crystal & space group & case & method & remark & result \\
\hline
Ru$_{2}$V$_{2}$Ti$_{2}$ZrHf & P-4m2 & keeping the HfZrTi$_{2}$Mn$_{2}$Ru$_{2}$ lattice & SevenNet-l3i5 (machine-learned potential) & - & second-order elastic constant C$_{44}$ 10.18 GPa; Poisson's ratio ν$_{H}$ in the Hill approximation 0.459; longitudinal sound velocity v$_{l}$ (polycrystalline) 4.898 km s⁻¹; shear sound speed (polycrystalline) 1.356 km s⁻¹; elastic-constant Debye temperature T$_{D}$ 184.6 K \\
CoAu$_{2}$MgC & P4/mmm & keeping the MgRh$_{2}$CoC lattice & HSE06 hybrid DFT & - & second-order elastic constant C$_{44}$ -2.66 GPa; largest local spin magnetic moment μ$_{spin}$ 1.671 μB \\
ZnHg$_{2}$Se$_{2}$Te & I-4m2 & - & DFT (PBEsol) & - & second-order elastic constant C$_{44}$ 21.29 GPa; Poisson's ratio ν$_{H}$ in the Hill approximation 0.357; longitudinal sound velocity v$_{l}$ (polycrystalline) 3.158 km s⁻¹; shear sound speed (polycrystalline) 1.490 km s⁻¹; elastic-constant Debye temperature T$_{D}$ 163.7 K \\
Rh5Zn4Al & P4/mmm & - & PET-OMAD-S (machine-learned potential) & - & second-order elastic constant C$_{44}$ 114.0 GPa; Poisson's ratio ν$_{H}$ in the Hill approximation 0.300; longitudinal sound velocity v$_{l}$ (polycrystalline) 5.481 km s⁻¹; shear sound speed (polycrystalline) 2.930 km s⁻¹; elastic-constant Debye temperature T$_{D}$ 413.3 K \\
Hg$_{2}$Zn$_{3}$STe$_{4}$ & R3m & - & DFT (PBEsol) & - & second-order elastic constant C$_{44}$ 16.69 GPa; Poisson's ratio ν$_{H}$ in the Hill approximation 0.338; longitudinal sound velocity v$_{l}$ (polycrystalline) 3.279 km s⁻¹; shear sound speed (polycrystalline) 1.623 km s⁻¹; elastic-constant Debye temperature T$_{D}$ 177.2 K \\
HfBaSe$_{3}$ & I4/mcm & - & PET-MAD-S 1.6 (machine-learned potential) & - & second-order elastic constant C$_{44}$ 23.67 GPa; Poisson's ratio ν$_{H}$ in the Hill approximation 0.292; longitudinal sound velocity v$_{l}$ (polycrystalline) 4.012 km s⁻¹; shear sound speed (polycrystalline) 2.174 km s⁻¹; elastic-constant Debye temperature T$_{D}$ 238.0 K \\
ZnSrSi & P-6m2 & - & MACE-MPA-0 (machine-learned potential) & - & second-order elastic constant C$_{44}$ 26.03 GPa; Poisson's ratio ν$_{H}$ in the Hill approximation 0.204; longitudinal sound velocity v$_{l}$ (polycrystalline) 4.648 km s⁻¹; shear sound speed (polycrystalline) 2.836 km s⁻¹; elastic-constant Debye temperature T$_{D}$ 321.7 K \\
VMn$_{3}$Ag$_{3}$S$_{8}$ & R-3m & - & r2SCAN meta-GGA & - & second-order elastic constant C$_{44}$ 0.47 GPa; largest local spin magnetic moment μ$_{spin}$ 3.873 μB \\
AlGaIr$_{2}$Mn$_{2}$Ti$_{2}$ & P-4m2 & - & DFT (PBEsol) & - & second-order elastic constant C$_{44}$ 129.9 GPa; Poisson's ratio ν$_{H}$ in the Hill approximation 0.294; longitudinal sound velocity v$_{l}$ (polycrystalline) 5.837 km s⁻¹; shear sound speed (polycrystalline) 3.154 km s⁻¹; elastic-constant Debye temperature T$_{D}$ 442.8 K \\
tetragonal TbPdAl₅ & P4/mmm & - & PET-OMat-S (machine-learned potential) & - & second-order elastic constant C$_{44}$ 55.87 GPa; Poisson's ratio ν$_{H}$ in the Hill approximation 0.233; longitudinal sound velocity v$_{l}$ (polycrystalline) 5.618 km s⁻¹; shear sound speed (polycrystalline) 3.315 km s⁻¹; elastic-constant Debye temperature T$_{D}$ 413.3 K \\
CsBiSe$_{2}$ & R-3m & - & PET-OMat-S (machine-learned potential) & - & second-order elastic constant C$_{44}$ 16.60 GPa; Poisson's ratio ν$_{H}$ in the Hill approximation 0.289; longitudinal sound velocity v$_{l}$ (polycrystalline) 2.913 km s⁻¹; shear sound speed (polycrystalline) 1.588 km s⁻¹; elastic-constant Debye temperature T$_{D}$ 161.2 K \\
CdPd$_{2}$ & P6$_{3}$/mmc & - & PET-OMat-S (machine-learned potential) & - & second-order elastic constant C$_{44}$ 15.76 GPa; Poisson's ratio ν$_{H}$ in the Hill approximation 0.381; longitudinal sound velocity v$_{l}$ (polycrystalline) 3.966 km s⁻¹; shear sound speed (polycrystalline) 1.739 km s⁻¹; elastic-constant Debye temperature T$_{D}$ 227.2 K \\
GaYN2 & P-3m1 & - & MACE-MPA-0+D3(BJ) (machine-learned potential) & - & second-order elastic constant C$_{44}$ 77.46 GPa; Poisson's ratio ν$_{H}$ in the Hill approximation 0.299 \\
LiSe & P6$_{3}$/mmc & - & DFT (PBEsol) & - & second-order elastic constant C$_{44}$ 10.40 GPa; Poisson's ratio ν$_{H}$ in the Hill approximation 0.395 \\
W$_{2}$Ta$_{5}$ & I4/mmm & - & PET-OMat-S (machine-learned potential) & - & second-order elastic constant C$_{44}$ 58.32 GPa; Poisson's ratio ν$_{H}$ in the Hill approximation 0.377; longitudinal sound velocity v$_{l}$ (polycrystalline) 4.072 km s⁻¹; shear sound speed (polycrystalline) 1.810 km s⁻¹; elastic-constant Debye temperature T$_{D}$ 233.9 K \\
PtPd2Ge4 & R-3m & - & MACE-MPA-0 (machine-learned potential) & - & second-order elastic constant C$_{44}$ 27.31 GPa; Poisson's ratio ν$_{H}$ in the Hill approximation 0.413; longitudinal sound velocity v$_{l}$ (polycrystalline) 3.704 km s⁻¹; shear sound speed (polycrystalline) 1.423 km s⁻¹; elastic-constant Debye temperature T$_{D}$ 183.7 K \\
CuAg$_{2}$NTe$_{4}$ & I-4 & - & PET-MAD-S 1.6 (machine-learned potential) & doubtful: it relaxed to a cell whose proportions differ from the given one's by over 8% & second-order elastic constant C$_{44}$ 19.28 GPa; Poisson's ratio ν$_{H}$ in the Hill approximation 0.370; longitudinal sound velocity v$_{l}$ (polycrystalline) 3.376 km s⁻¹; shear sound speed (polycrystalline) 1.533 km s⁻¹; elastic-constant Debye temperature T$_{D}$ 175.0 K \\
InZn$_{2}$Nb & P4/mmm & - & PET-MAD-S 1.6 (machine-learned potential) & - & second-order elastic constant C$_{44}$ 82.11 GPa; Poisson's ratio ν$_{H}$ in the Hill approximation 0.277; longitudinal sound velocity v$_{l}$ (polycrystalline) 4.689 km s⁻¹; shear sound speed (polycrystalline) 2.605 km s⁻¹; elastic-constant Debye temperature T$_{D}$ 337.8 K \\
Ca$_{3}$N$_{2}$ & P6$_{3}$/mmc & - & PET-OMAD-S (machine-learned potential) & - & second-order elastic constant C$_{44}$ 42.51 GPa; Poisson's ratio ν$_{H}$ in the Hill approximation 0.301; longitudinal sound velocity v$_{l}$ (polycrystalline) 6.545 km s⁻¹; shear sound speed (polycrystalline) 3.491 km s⁻¹; elastic-constant Debye temperature T$_{D}$ 438.4 K \\
Ta2TiGe3C6 & P3m1 & - & PET-MAD-S 1.6 (machine-learned potential) & - & second-order elastic constant C$_{44}$ 69.34 GPa; Poisson's ratio ν$_{H}$ in the Hill approximation 0.277; longitudinal sound velocity v$_{l}$ (polycrystalline) 6.368 km s⁻¹; shear sound speed (polycrystalline) 3.534 km s⁻¹; elastic-constant Debye temperature T$_{D}$ 499.1 K \\
AlMoCo$_{7}$Ta$_{3}$ & P3m1 & - & EAM (force field) & - & second-order elastic constant C$_{44}$ 31.68 GPa; Poisson's ratio ν$_{H}$ in the Hill approximation 0.369; longitudinal sound velocity v$_{l}$ (polycrystalline) 4.549 km s⁻¹; shear sound speed (polycrystalline) 2.074 km s⁻¹; elastic-constant Debye temperature T$_{D}$ 291.1 K \\
ZrKTe$_{2}$ & R3m & - & PET-OMat-S (machine-learned potential) & - & second-order elastic constant C$_{44}$ 20.08 GPa; Poisson's ratio ν$_{H}$ in the Hill approximation 0.271; longitudinal sound velocity v$_{l}$ (polycrystalline) 3.355 km s⁻¹; shear sound speed (polycrystalline) 1.881 km s⁻¹; elastic-constant Debye temperature T$_{D}$ 196.3 K \\
Sc$_{5}$Sb$_{4}$S & I4/mmm & - & PET-OMat-S (machine-learned potential) & - & second-order elastic constant C$_{44}$ 23.35 GPa; Poisson's ratio ν$_{H}$ in the Hill approximation 0.276; longitudinal sound velocity v$_{l}$ (polycrystalline) 4.720 km s⁻¹; shear sound speed (polycrystalline) 2.625 km s⁻¹; elastic-constant Debye temperature T$_{D}$ 301.3 K \\
Al$_{4}$Fe$_{3}$Mn$_{2}$ & P-3m1 & - & MACE-MPA-0 (machine-learned potential) & - & second-order elastic constant C$_{44}$ 60.02 GPa; Poisson's ratio ν$_{H}$ in the Hill approximation 0.276; longitudinal sound velocity v$_{l}$ (polycrystalline) 6.176 km s⁻¹; shear sound speed (polycrystalline) 3.435 km s⁻¹; elastic-constant Debye temperature T$_{D}$ 493.2 K \\
Sc4Co2Cu & R-3m & - & MACE-MPA-0 (machine-learned potential) & - & second-order elastic constant C$_{44}$ 43.57 GPa; Poisson's ratio ν$_{H}$ in the Hill approximation 0.355; longitudinal sound velocity v$_{l}$ (polycrystalline) 4.902 km s⁻¹; shear sound speed (polycrystalline) 2.322 km s⁻¹; elastic-constant Debye temperature T$_{D}$ 299.1 K \\
CdZn4O5 & I4/mmm & - & MACE-MPA-0 (machine-learned potential) & - & second-order elastic constant C$_{44}$ 63.93 GPa; Poisson's ratio ν$_{H}$ in the Hill approximation 0.345; longitudinal sound velocity v$_{l}$ (polycrystalline) 5.740 km s⁻¹; shear sound speed (polycrystalline) 2.789 km s⁻¹; elastic-constant Debye temperature T$_{D}$ 419.9 K \\
GaNi$_{6}$Ca$_{2}$C & R-3m & - & MACE-MPA-0 (machine-learned potential) & - & second-order elastic constant C$_{44}$ 53.44 GPa; Poisson's ratio ν$_{H}$ in the Hill approximation 0.314; longitudinal sound velocity v$_{l}$ (polycrystalline) 5.316 km s⁻¹; shear sound speed (polycrystalline) 2.771 km s⁻¹; elastic-constant Debye temperature T$_{D}$ 379.0 K \\
LiO$_{2}$Br & P4$_{2}$/ncm & - & SevenNet-l3i5+D3(BJ) (machine-learned potential) & - & second-order elastic constant C$_{44}$ 12.24 GPa; Poisson's ratio ν$_{H}$ in the Hill approximation 0.348 \\
Al$_{5}$Ti$_{2}$ & R-3m & - & EAM (force field) & - & second-order elastic constant C$_{44}$ 18.72 GPa; Poisson's ratio ν$_{H}$ in the Hill approximation 0.359; longitudinal sound velocity v$_{l}$ (polycrystalline) 5.585 km s⁻¹; shear sound speed (polycrystalline) 2.621 km s⁻¹; elastic-constant Debye temperature T$_{D}$ 340.7 K \\
Mg4Ag3 & I4/mmm & - & PET-OMAD-S (machine-learned potential) & - & second-order elastic constant C$_{44}$ 49.92 GPa; Poisson's ratio ν$_{H}$ in the Hill approximation 0.321; longitudinal sound velocity v$_{l}$ (polycrystalline) 4.088 km s⁻¹; shear sound speed (polycrystalline) 2.100 km s⁻¹; elastic-constant Debye temperature T$_{D}$ 265.8 K \\
PdFe$_{2}$Ti$_{3}$ & P4/mmm & - & PET-OMat-S (machine-learned potential) & - & second-order elastic constant C$_{44}$ 51.99 GPa; Poisson's ratio ν$_{H}$ in the Hill approximation 0.340; longitudinal sound velocity v$_{l}$ (polycrystalline) 5.871 km s⁻¹; shear sound speed (polycrystalline) 2.892 km s⁻¹; elastic-constant Debye temperature T$_{D}$ 402.3 K \\
YMg$_{2}$PO$_{6}$ & R3 & - & SevenNet-l3i5 (machine-learned potential) & - & second-order elastic constant C$_{44}$ 75.81 GPa; Poisson's ratio ν$_{H}$ in the Hill approximation 0.298; longitudinal sound velocity v$_{l}$ (polycrystalline) 7.926 km s⁻¹; shear sound speed (polycrystalline) 4.255 km s⁻¹; elastic-constant Debye temperature T$_{D}$ 643.9 K \\